DFT results

TaW3S5Se3 in P1, neutral Se-on-S antisite (site 2 of 5), 24-atom cell
functional: HSE06+D3(BJ)
remark: doubtful: the average over energy may be far from the value at the Fermi level itself, and can even change the other way
density of states within about 0.4 eV of the Fermi level: 0.127 states/eV per atom

tetragonal PtSi2Ti2 in P4/mbm, neutral B in an interstitial position, supercell of 30 atoms
functional: DFT (PBEsol)
density of states within about 0.4 eV of the Fermi level: 0.537 states/eV per atom

tetragonal Fe3Mn3Ni2Pt2 in P4mm, Al-for-Fe substitution (next to 8 Fe and 4 Mn), Al doping level: 8.33%
functional: DFT (PBEsol)
density of states within about 0.4 eV of the Fermi level: 0.954 states/eV per atom
spin polarisation near the Fermi level: -8.81 %
net spin moment of the cell: 71.67 μB
largest spin moment on one atom: 3.504 μB

Cu2Sb-type manganese aluminum germanide, Fe-for-Al substitution, 1/8 substitution
functional: hybrid DFT (HSE06)
density of states within about 0.4 eV of the Fermi level: 0.320 states/eV per atom
spin polarisation near the Fermi level: -30.31 %
net spin moment of the cell: 29.29 μB
largest spin moment on one atom: 3.556 μB

cubic ruthenium oxide in Pa-3, As-for-O substitution, 1/16 substitution
functional: HSE03
density of states within about 0.4 eV of the Fermi level: 0.342 states/eV per atom

Ba2SrCa in P4mm, Cs substituting for Ba (next to 8 Ba, 4 Ca and 2 Sr), 1 in 16
functional: BLYP
density of states within about 0.4 eV of the Fermi level: 1.163 states/eV per atom

tetragonal CaSi3Zn4 in P4/mmm
functional: HSE03
density of states within about 0.4 eV of the Fermi level: 0.157 states/eV per atom

L12 Pt3In in Pm-3m
functional: r²SCAN+rVV10
density of states within about 0.4 eV of the Fermi level: 0.642 states/eV per atom

tetragonal AgAu2In2Sn in P-4m2, neutral In-on-Ag antisite defect, supercell of 24 atoms
functional: HISS
remark: doubtful
density of states within about 0.4 eV of the Fermi level: 0.275 states/eV per atom

monoclinic GaIr2 in P2/m
functional: rev-vdW-DF2
density of states within about 0.4 eV of the Fermi level: 0.580 states/eV per atom

monoclinic Cu8Pt3 in C2/m, neutral Cu-on-Pt antisite defect (next to 11 Cu and 1 Pt), supercell of 33 atoms
functional: r²SCAN+SOC
density of states within about 0.4 eV of the Fermi level: 0.346 states/eV per atom

tetragonal Au2BaGaSi in P4/nmm, neutral vacancy on the Ba sublattice, supercell of 30 atoms
functional: hybrid DFT (HSE06)
density of states within about 0.4 eV of the Fermi level: 0.416 states/eV per atom

Pt3Cu in C2/m, neutral N interstitial, 36-atom cell
functional: DFT (r2SCAN)
density of states within about 0.4 eV of the Fermi level: 0.891 states/eV per atom

RuPd3Si2Ge2 in Pm
functional: revTPSS
density of states within about 0.4 eV of the Fermi level: 0.303 states/eV per atom

triclinic Pt5S4Se3Te3 in P1, Cl-for-S substitution (site 4 of 4), 1/8 substitution
functional: v2-sregTM
density of states within about 0.4 eV of the Fermi level: 0.286 states/eV per atom

rhombohedral Cu2RuSc4Zn in R-3m
functional: DFT (LDA)
density of states within about 0.4 eV of the Fermi level: 0.714 states/eV per atom

tetragonal Pd5SnY in P4/mmm
functional: hybrid DFT (HSE06)
density of states within about 0.4 eV of the Fermi level: 0.166 states/eV per atom
shear modulus (Hill average): 48.37 GPa
Young's modulus (Hill average): 129.2 GPa
elastic constant C11: 171.5 GPa
elastic constant C12: 105.5 GPa
elastic constant C13: 111.7 GPa

tetragonal CrNNb in P4/nmm, Hf-for-Nb substitution, 1/8 substitution
functional: HSE12s
density of states within about 0.4 eV of the Fermi level: 0.256 states/eV per atom

orthorhombic Cl2F2Tc in Cmmm, neutral Cl-on-Tc antisite defect, supercell of 30 atoms
functional: rVV10
density of states within about 0.4 eV of the Fermi level: 0.920 states/eV per atom

cubic MnZn4Zr in F-43m
functional: DFT (r2SCAN)
density of states within about 0.4 eV of the Fermi level: 0.516 states/eV per atom
spin polarisation near the Fermi level: -40.33 %
shear modulus (Hill average): 62.65 GPa
Young's modulus (Hill average): 154.8 GPa
elastic constant C11: 177.7 GPa
elastic constant C12: 57.55 GPa

monoclinic AlGa6In5Zn4 in C2/m
functional: DFT (r2SCAN)
density of states within about 0.4 eV of the Fermi level: 0.357 states/eV per atom

tetragonal Mo14NbW in P4/mmm
functional: MS1
density of states within about 0.4 eV of the Fermi level: 0.552 states/eV per atom

tetragonal AgCa2Ga6Sn in P-4m2, neutral interstitial Ga, supercell of 30 atoms
functional: DFT (PBEsol)
density of states within about 0.4 eV of the Fermi level: 0.348 states/eV per atom

Ta4W2Mo3 in P-3m1, Cr substituting for Mo (8-fold site), 1 in 12
functional: hybrid DFT (HSE06)
density of states within about 0.4 eV of the Fermi level: 0.533 states/eV per atom

Nb3Au in P4/mmm
functional: r²SCAN+SOC
density of states within about 0.4 eV of the Fermi level: 0.868 states/eV per atom

trigonal Ba3Hf2O9Y in P-3m1, K-for-Ba substitution (site 1 of 2), K doping level: 16.7%
functional: DFT (r2SCAN)
density of states within about 0.4 eV of the Fermi level: 0.759 states/eV per atom

fluorite protactinium(IV) oxide, Gd-for-Pa substitution, 1/8 substitution
functional: DFT (PBEsol)
density of states within about 0.4 eV of the Fermi level: 1.041 states/eV per atom
spin polarisation near the Fermi level: -14.79 %
net spin moment of the cell: 5.087 μB
largest spin moment on one atom: 6.727 μB

monoclinic Ca8Mg4Sr in C2/m
functional: N12
density of states within about 0.4 eV of the Fermi level: 1.048 states/eV per atom

cubic H8NpY3 in Pm-3m
functional: hybrid DFT (HSE06)
remark: not the ground state; doubtful: the cells may be in different spin or electronic states, so their differences needn't come from the stated change
density of states within about 0.4 eV of the Fermi level: 0.242 states/eV per atom
spin polarisation near the Fermi level: 21.90 %
largest spin moment on one atom: 2.876 μB
energy of mixing from NpH2 and YH2 in the Fm-3m structure: -5.247 meV/atom

L10 AuCu, Ag-for-Au substitution, Ag doping level: 25%
functional: DFT (LDA)
density of states within about 0.4 eV of the Fermi level: 0.291 states/eV per atom

orthorhombic C6NbTa4Ti in Pmm2, Mn-for-Nb substitution, 1/4 substitution
functional: DFT (PBEsol)
density of states within about 0.4 eV of the Fermi level: 0.347 states/eV per atom
spin polarisation near the Fermi level: 1.87 %
net spin moment of the cell: 2.194 μB
largest spin moment on one atom: 2.193 μB

rhombohedral Ge3Si10Sn in R3m
functional: BEEF-vdW
density of states within about 0.4 eV of the Fermi level: 0.086 states/eV per atom